InAlO3 [R3c, #161] by DFT-PBEsol -> volume 10.4 Å³/atom
LiCu3 [I4/mmm] by DFT (LDA) (remark: doubtful: it includes the strain energy of another functional's geometry) -> energy of formation -0.02 eV/atom
AlRu [R-3m] by DFT-r2SCAN -> density of states within about 0.2 eV of the Fermi level 0.647 states/eV per atom, mean Fermi velocity 4.759 10⁵ m/s
Si3C [P3m1, #156] by WC -> density of states within about 0.4 eV of the Fermi level 0.188 states/eV per atom